First-principles data

- the gas-phase dissociation CBr2I⁻ → CBr2 + I⁻: ωB97M-V//ωB97X-D3(BJ) (remark: not checked against measurements) ΔE_diss(0 K) 1.03 eV
- COS adsorbate on a bare m-HfO2(-111) slab, associative (non-dissociative) adsorption at 0.76 nm⁻²: HSE06-D3//r2SCAN+rVV10 (remark: not checked against measurements) adsorption energy E_ads (negative = exothermic) -1.58 eV
- hydroxylated monoclinic ZrO2(-111), with 4.5 bridging OH per nm², reaction O-H* + RuCpEt(CO)2 → O-RuEt(CO)2* + CpH (RuCpEt(CO)2 = dicarbonyl(cyclopentadienyl)(ethyl)ruthenium), 1.33 nm² cell, gas at 10 Pa: transition-state theory on rev-vdW-DF2//r2SCAN+rVV10 (remark: not checked against measurements) EA (Arrhenius) for volatile product desorption at 250 °C 0.69 eV, log10 of the desorption rate constant of the gaseous product in s⁻¹ at 250 °C 10.9
- Mg/Hf co-substituted wurtzite-type AlN with cation fractions x_Mg = 12.5% and x_Hf = 12.5% and the dopants segregated into completely filled [0001] columns, fully relaxed Al36Mg6Hf6N48 supercell: PBEsol stiffened longitudinal acoustic velocity along c 8.29 km/s
- gaseous AsF3⁺, doublet, cation of: arsenic trifluoride: ωB97X-D3(BJ) harmonic frequency 1 of 6 (lowest to highest) 242 cm⁻¹, harmonic frequency 2 of 6 (lowest to highest) 244 cm⁻¹, harmonic frequency 3 of 6 (lowest to highest) 296 cm⁻¹, harmonic frequency 4 of 6 (lowest to highest) 791 cm⁻¹, harmonic frequency 5 of 6 (lowest to highest) 833 cm⁻¹, harmonic frequency 6 of 6 (lowest to highest) 834 cm⁻¹
- gaseous PtBr3⁺, singlet, cation of: platinum tribromide: PBE0-D3(BJ)//ωB97X-D3(BJ) Eel(S = 1) − Eel(S = 0) 0.17 eV
- clean Ru(0001) vs. amorphous SiO2 with 4.1 OH/nm², initial uptake of tricarbonyl(2,3-dimethylbutadiene)ruthenium after the inhibitor butylphosphonic acid (100 Pa; a layer with a one-molecule gap in each cell wherever it stays), 10 Pa precursor partial pressure: transition-state theory on rev-vdW-DF2//r2SCAN+rVV10 (no better than guessing on published processes) (remark: this method missed its lab check on sticking probabilities; first steps on ideal surfaces, not a film's selectivity; one patch of a glass that a learned potential made; the slab has a lower form; this approach missed its lab check on selectivity; uptake on Ru(0001) is rough; uptake on SiO2 may be too high) lg of the substrate-to-substrate uptake rate ratio, Ru(0001) divided by SiO2, T = 150 °C -22.1, lg of the substrate-to-substrate uptake rate ratio, Ru(0001) divided by SiO2, T = 250 °C -18.2
- (CH3)2NNH2(ads) → CH3N(CH2)NH2(ads) + H(ads) on Ir(111) at a F precoverage of 11.6 nm⁻², surface cell area 1.03 nm²: rev-vdW-DF2 C–H distance in the transition state, breaking bond 1.46 Å, rigid-slab imaginary frequency at the first-order saddle point, given as a positive number 557 cm⁻¹, transition-state net Bader charge of the adsorbate 0.72 e, ZPE correction to the forward barrier -0.12 eV
- gas-phase dissociative ionization e⁻ + GeCl3(OSiMe3) → GeCl2(OSiMe3)⁺ + Cl + 2 e⁻: B2GP-PLYP-D3(BJ)//ωB97X-D3(BJ) (remark: not checked against measurements) Eth (thermochemical, 0 K) 11.59 eV
- the gas-phase ion-pair formation e⁻ + IrCp(CNMe) → Ir(CNMe)⁺ + Cp⁻ + e⁻, CNMe: methyl isocyanide: PBE0-D3(BJ)//ωB97X-D3(BJ) (remark: not checked against measurements; a ground state's spin is unsure) Eth (thermochemical, 0 K) 8.74 eV
- Si-rich hydrogenated amorphous silicon nitride (a-SiN:H, 13 at.% H, Si52N56H16 supercell), reaction Si-N + H2 → Si-H + H-N of one molecule with one Si-N bond, at one 1.79 Å bond picked for a low product, with the attacked Si bonded to 3 N and 1 Si, and the leaving N to 3 Si at angles of 111° and 128° to the bond, before the molecule comes: r2SCAN+rVV10 (remark: the glass is a bond-switching model) Bader charge on Si at the site of attack 1.93 e, net Bader charge on the departing N -2.28 e
- gas-phase dissociative electron attachment e⁻ + HfF(NMe2) → Hf(NMe2) + F⁻: CCSD(T)//ωB97X-D3(BJ) (remark: not checked against measurements) Eth (thermochemical, 0 K) 3.57 eV